Formula	System	Theory	Remark	Internuclear distance of the oxygen-carbon bond [Å]	Adsorbate–substrate bond distance d(O–Hf) [Å]	Vertical position with respect to the top non-H surface atom prior to adsorption [Å]
bare m-HfO2(-111) surface	O atom (in C3H7O; bonded to C, and to Hf of the surface) of the adsorbed product of the step Ti(OiPr)4 → Ti(OiPr)3* + OiPr*, adsorbed at an areal density of 0.76/nm²	r2SCAN+rVV10	the product may have lower forms	1.40	1.98	1.2